compound, case, theory, R_P–N [Å], center-to-ligand P-O separation [Å], angle between the P–N and P–O bonds [degrees], O-P-O bond angle [degrees]
gaseous P(NH2)(OtBu)2, name: aminobis(tert-butoxy)phosphine, ωB97X-D3(BJ), 1.688, 1.636, 99, 97